orthorhombic Nb₂AgRuIr₂Cu₂ [#47], 1:1 superlattice / PBEsol / heat of formation: -0.1 eV atom⁻¹
orthorhombic Nb-Ni-Pt compound NbNiPt [#59], 2:2 superlattice / r²SCAN / heat of formation: -0.5 eV atom⁻¹